We ran PET-MAD-S 1.6 (machine-learned potential) on the (110) surface of BeZnSe2 (I-42d) (5.8 Å film) and found that its surface energy is 0.52 J/m2.
When the (100) surface of δ-TaNi₃ (film 8.5 angstroms in thickness) is calculated with r²SCAN (remark: doubtful: it includes the strain energy of another functional's geometry), the surface energy is 2.52 J/m2.
We ran AM05 on the (001) surface of B31 NiSi (film 5.6 angstroms in thickness) (remark: doubtful: it includes the strain energy of another functional's geometry) and found that its surface energy is 2.17 J/m2.
We ran PET-OMat-S (machine-learned potential) on the (101) surface of Co₂NiSi₆ (cobalt nickel silicide) (I4/mmm) (film 14.8 angstroms in thickness) and found that its surface energy is 1.57 J/m2.
We ran PET-OMat-S (machine-learned potential) on the (010) surface of PdNiGeSi (Pmc21) (5.9 Å film) and found that its surface energy is 1.37 J/m2.
We ran r²SCAN on the (112̄0) surface of ordered In₀.₅Ga₀.₅P₀.₅Sb₀.₅ (P3m1) (film 8.4 angstroms in thickness) (remark: doubtful: it includes the strain energy of another functional's geometry) and found that its surface energy is 0.23 J/m2.
When the (10-10) surface of hcp Co (P63/mmc) (8.6 Å film) is calculated with PBEsol (remark: doubtful: it includes the strain energy of another functional's geometry), the surface energy is 3.37 J/m2. In experiments on Co (β (HCP), P63/mmc), the mean surface energy is 2.1 J/m².
We ran PBE on the (112̄0) surface of ordered Cd₀.₂₅Hg₀.₂₅Zn₀.₅S (P3m1) (film 8.0 angstroms in thickness) and found that its surface energy is 0.23 J/m2.
When the (11-20) surface of Ga3AlN4 (P3m1) (4.8 Å film) is calculated with PBEsol (remark: doubtful: it includes the strain energy of another functional's geometry), the surface energy is 2.14 J/m2.
We ran PBEsol on the (112̄0) surface of WC-type NbN (P6̄m2) (film 7.3 angstroms in thickness) and found that its surface energy is 3.21 J/m2.
When the (100) surface of RuNiSi₂ (ruthenium nickel silicide) (P2₁) (film 4.6 angstroms in thickness) is calculated with PBE (remark: doubtful: it includes the strain energy of another functional's geometry), the surface energy is 2.33 J/m2.
We ran PBE on the (112̄0) surface of IrPd₂NiSi₂ (iridium palladium nickel silicide) (P3m1) (film 7.9 angstroms in thickness) (remark: doubtful: it includes the strain energy of another functional's geometry) and found that its surface energy is 1.62 J/m2.
When the (110) surface of TiMo4 (I4/m) (5.0 Å film) is calculated with PET-OMat-S (machine-learned potential), the surface energy is 3.07 J/m2.
When the (110) surface of LaB6 (Pm-3m) (5.8 Å film) is calculated with r²SCAN, the surface energy is 2.92 J/m2.
We ran r²SCAN on the (010) surface of Zr₂NbMoC₄ (zirconium niobium molybdenum carbide) (C2/m) (film 4.8 angstroms in thickness) (remark: doubtful: it includes the strain energy of another functional's geometry) and found that its surface energy is 3.15 J/m2.
We ran SevenNet-l3i5 (machine-learned potential) on the (112̄0) surface of HfNbCN (P3m1) (film 6.2 angstroms in thickness) and found that its surface energy is 2.43 J/m2.
When the (101̄0) surface of hexagonal CsCdBr₃ (film 6.6 angstroms in thickness) is calculated with revTPSS (remark: doubtful: it includes the strain energy of another functional's geometry), the surface energy is 0.06 J/m2.
When the (010) surface of Nb2VSn (Ama2) (7.3 Å film) is calculated with PET-OMat-S (machine-learned potential), the surface energy is 1.97 J/m2.
When the (110) surface of TiNi₂AuZn₂ intermetallic (P4mm) (film 8.4 angstroms in thickness) is calculated with revPBE, the surface energy is 1.57 J/m2.
When the (0001) surface of TaNb2Ru9 (P-3m1) (13.3 Å film) is calculated with PBEsol, the surface energy is 2.57 J/m2.
When the (110) surface of Ba₂PtH₆ (barium platinum hydride) (Cmce) (film 5.4 angstroms in thickness) is calculated with PBE (remark: doubtful: it includes the strain energy of another functional's geometry), the surface energy is 0.46 J/m2.
When the (112̄0) surface of MgReN₂ (magnesium rhenium nitride) (P6₃/mmc) (film 7.2 angstroms in thickness) is calculated with r²SCAN, the surface energy is 1.37 J/m2.
When the (010) surface of CsI₃ (cesium iodide) (Pnma) (film 6.8 angstroms in thickness) is calculated with SCAN (remark: doubtful: it includes the strain energy of another functional's geometry), the surface energy is 0.07 J/m2.
We ran r²SCAN on the (001) surface of Hf₂Ag intermetallic (I4/mmm) (film 17.7 angstroms in thickness) (remark: doubtful: it includes the strain energy of another functional's geometry) and found that its surface energy is 3.06 J/m2.